First-principles data

formula & symmetry & system & method & result \\
\hline
Cs$_{3}$BiSbI$_{9}$ & P3m1, no. 156 & - & DFT-r2SCAN & calculated smallest valence-to-conduction band gap at the same k-point 2.034 eV \\
Cs$_{4}$MnGe$_{2}$O$_{7}$ & P$\bar{1}$, no. 2 & - & PBE+U & magnetic moment 0.36 μ_B/atom \\
Ga$_{2}$Sn & P6$_{3}$/mmc, no. 194 & - & SevenNet-l3i5 (machine-learned potential) & atomic volume 22.4 Å³/atom \\
Ga$_{4}$Al$_{2}$P$_{5}$As & Cm, no. 8 & -1% biaxial strain in the (001) plane & DFT-r2SCAN & calculated smallest valence-to-conduction band gap at the same k-point 1.834 eV \\